Simulation summary

[r2SCAN meta-GGA] ErHg in Pm-3m (remark: 4f moments left out): magnetic moment per atom = 0.0 μ_B/atom
[r2SCAN+rVV10] LuSc5Au6Sb8 in R3m: magnetic moment per atom = 0.0 μ_B/atom
[r2SCAN+rVV10] tetragonal Sr15LaBi12Br4 in I4/mmm (remark: the magnetic order is undecided): magnetic moment per atom = 0.0 μ_B/atom
[r2SCAN meta-GGA] Li4NiN2 in Pmm2 (remark: the magnetic order is undecided): magnetic moment per atom = 0.1 μ_B/atom